Calculated properties

SrCaO2 (P4/mmm); r²SCAN; unsigned quadrupole coupling constant (QCC) of Ca: 0.078 MHz; Ca NQR frequency ν_NQR (highest line): 0.017 MHz
Mg2Cu2In (C2/m); r²SCAN; unsigned quadrupole coupling constant (QCC) of Cu: 23.5 MHz; Cu NQR frequency ν_NQR (highest line): 12.4 MHz; In-site V_zz: 18.8 ×10²¹ V/m²; In quadrupolar asymmetry parameter η_Q: 0.42; unsigned quadrupole coupling constant (QCC) of In: 350 MHz; In NQR frequency ν_NQR (highest line): 57.5 MHz
zinc chloride (I-42d); r2SCAN+rVV10; unsigned quadrupole coupling constant (QCC) of Cl: 24.1 MHz; Cl NQR frequency ν_NQR (highest line): 13.3 MHz
Ti2AlC MAX phase (P6_3/mmc); r²SCAN; unsigned quadrupole coupling constant (QCC) of Al: 16.0 MHz; Al NQR frequency ν_NQR (highest line): 4.80 MHz; C-site V_zz: 0.31 ×10²¹ V/m²; C quadrupolar asymmetry parameter η_Q: 0.00
Mg30NiVO32 (P4/mmm); r2SCAN+U; unsigned quadrupole coupling constant (QCC) of V: 0.399 MHz; V NQR frequency ν_NQR (highest line): 0.085 MHz
Cs2K2NaReO6 (C2/m); r²SCAN; unsigned quadrupole coupling constant (QCC) of K: 5.82 MHz; K NQR frequency ν_NQR (highest line): 3.09 MHz; Na-site V_zz: 3.01 ×10²¹ V/m²; Na quadrupolar asymmetry parameter η_Q: 0.75; unsigned quadrupole coupling constant (QCC) of Na: 7.57 MHz; Na NQR frequency ν_NQR (highest line): 4.12 MHz
C12H18N2O2 (P2_1/c); r2SCAN+rVV10; unsigned quadrupole coupling constant (QCC) of N: 4.02 MHz; N NQR frequency ν_NQR (highest line): 3.08 MHz
C6H5F3N2OS (Pnma); r2SCAN+rVV10; unsigned quadrupole coupling constant (QCC) of S: 34.7 MHz; S NQR frequency ν_NQR (highest line): 19.7 MHz
Ta2Pd (Fmmm); r²SCAN; unsigned quadrupole coupling constant (QCC) of Pd: 41.9 MHz; Pd NQR frequency ν_NQR (highest line): 12.3 MHz
TiNbTe4 (P2/m); r2SCAN+rVV10; unsigned quadrupole coupling constant (QCC) of Nb: 55.7 MHz; Nb NQR frequency ν_NQR (highest line): 9.25 MHz
Mn2BrCl4 (Fdd2); r2SCAN+U+rVV10; unsigned quadrupole coupling constant (QCC) of Br: 220 MHz; Br NQR frequency ν_NQR (highest line): 115 MHz
Rb2Au2ThSe4 (C2/m); r2SCAN+rVV10; unsigned quadrupole coupling constant (QCC) of Th: 1208 MHz; Th NQR frequency ν_NQR (highest line): 343 MHz
NbCr2Si6 (C222); r²SCAN; unsigned quadrupole coupling constant (QCC) of Cr: 7.66 MHz; Cr NQR frequency ν_NQR (highest line): 4.13 MHz
Zr3NiIrAuAl3 (P-6); r²SCAN; unsigned quadrupole coupling constant (QCC) of Ni: 10.1 MHz; Ni NQR frequency ν_NQR (highest line): 5.05 MHz; Al-site V_zz: -0.74 ×10²¹ V/m²; Al quadrupolar asymmetry parameter η_Q: 0.50; unsigned quadrupole coupling constant (QCC) of Al: 2.63 MHz; Al NQR frequency ν_NQR (highest line): 0.753 MHz
Hf2Co3Al (P6_3/mmc); r²SCAN; unsigned quadrupole coupling constant (QCC) of Co: 28.2 MHz; Co NQR frequency ν_NQR (highest line): 5.92 MHz; Al-site V_zz: -1.55 ×10²¹ V/m²; Al quadrupolar asymmetry parameter η_Q: 0.03; unsigned quadrupole coupling constant (QCC) of Al: 5.49 MHz; Al NQR frequency ν_NQR (highest line): 1.65 MHz
BaNiIn4 (Cmcm); r²SCAN; unsigned quadrupole coupling constant (QCC) of Ni: 3.20 MHz; Ni NQR frequency ν_NQR (highest line): 1.61 MHz
SrAu5Zn2 (Immm); r²SCAN; unsigned quadrupole coupling constant (QCC) of Zn: 15.5 MHz; Zn NQR frequency ν_NQR (highest line): 4.57 MHz
NbV2Mo6 (P-1); r²SCAN; unsigned quadrupole coupling constant (QCC) of V: 0.490 MHz; V NQR frequency ν_NQR (highest line): 0.103 MHz
Ba4Ga6O12S (I-43m); r²SCAN; unsigned quadrupole coupling constant (QCC) of Ga: 16.2 MHz; Ga NQR frequency ν_NQR (highest line): 8.12 MHz; O-site V_zz: 7.67 ×10²¹ V/m²; O quadrupolar asymmetry parameter η_Q: 0.44; unsigned quadrupole coupling constant (QCC) of O: 4.75 MHz; O NQR frequency ν_NQR (highest line): 1.38 MHz
NbRuTe (R-3m); r2SCAN+rVV10; unsigned quadrupole coupling constant (QCC) of Nb: 69.8 MHz; Nb NQR frequency ν_NQR (highest line): 11.6 MHz; Te-site V_zz: -8.72 ×10²¹ V/m²; Te quadrupolar asymmetry parameter η_Q: 0.00
Mn2NiCuSb2 (R3m); r²SCAN; unsigned quadrupole coupling constant (QCC) of Cu: 0.237 MHz; Cu NQR frequency ν_NQR (highest line): 0.118 MHz
HfZr3S8 (R-3m); r2SCAN+rVV10; unsigned quadrupole coupling constant (QCC) of Zr: 2.13 MHz; Zr NQR frequency ν_NQR (highest line): 0.588 MHz
Rb5OIBr2 (Immm); r2SCAN+rVV10; unsigned quadrupole coupling constant (QCC) of I: 60.4 MHz; I NQR frequency ν_NQR (highest line): 17.8 MHz; Br-site V_zz: -1.45 ×10²¹ V/m²; Br quadrupolar asymmetry parameter η_Q: 0.88; unsigned quadrupole coupling constant (QCC) of Br: 10.8 MHz; Br NQR frequency ν_NQR (highest line): 6.05 MHz
Y2Fe3Al (P6_3/mmc); r²SCAN; unsigned quadrupole coupling constant (QCC) of Al: 3.59 MHz; Al NQR frequency ν_NQR (highest line): 1.08 MHz
La14ScIn (P4/mmm); r²SCAN; unsigned quadrupole coupling constant (QCC) of In: 28.6 MHz; In NQR frequency ν_NQR (highest line): 4.77 MHz
BeAl2S4 (I-42m); r²SCAN; unsigned quadrupole coupling constant (QCC) of Al: 0.968 MHz; Al NQR frequency ν_NQR (highest line): 0.290 MHz; S-site V_zz: -8.33 ×10²¹ V/m²; S quadrupolar asymmetry parameter η_Q: 0.33; unsigned quadrupole coupling constant (QCC) of S: 14.0 MHz; S NQR frequency ν_NQR (highest line): 7.12 MHz
Cs2KTaPo4 (I-42m); r2SCAN+rVV10; unsigned quadrupole coupling constant (QCC) of K: 3.04 MHz; K NQR frequency ν_NQR (highest line): 1.52 MHz; Ta-site V_zz: 0.121 ×10²¹ V/m²; Ta quadrupolar asymmetry parameter η_Q: 0.00; unsigned quadrupole coupling constant (QCC) of Ta: 9.27 MHz; Ta NQR frequency ν_NQR (highest line): 1.99 MHz
Y2BeAlBO7 (P2_1); r²SCAN; unsigned quadrupole coupling constant (QCC) of Al: 3.64 MHz; Al NQR frequency ν_NQR (highest line): 1.03 MHz; B-site V_zz: -0.67 ×10²¹ V/m²; B quadrupolar asymmetry parameter η_Q: 0.69; unsigned quadrupole coupling constant (QCC) of B: 0.657 MHz; B NQR frequency ν_NQR (highest line): 0.354 MHz
SrRuPdAs2 (I-4m2); r²SCAN; unsigned quadrupole coupling constant (QCC) of Ru: 22.2 MHz; Ru NQR frequency ν_NQR (highest line): 6.65 MHz; As-site V_zz: 4.59 ×10²¹ V/m²; As quadrupolar asymmetry parameter η_Q: 0.07; unsigned quadrupole coupling constant (QCC) of As: 34.5 MHz; As NQR frequency ν_NQR (highest line): 17.3 MHz
SrAu2Zn4 (P4_2/mnm); r²SCAN; unsigned quadrupole coupling constant (QCC) of Zn: 11.8 MHz; Zn NQR frequency ν_NQR (highest line): 3.51 MHz
C12N2Br2F8 (P2_1/c); r2SCAN+rVV10; unsigned quadrupole coupling constant (QCC) of Br: 626 MHz; Br NQR frequency ν_NQR (highest line): 314 MHz
LaPt4Cu (P-6m2); r²SCAN; unsigned quadrupole coupling constant (QCC) of Cu: 30.2 MHz; Cu NQR frequency ν_NQR (highest line): 15.1 MHz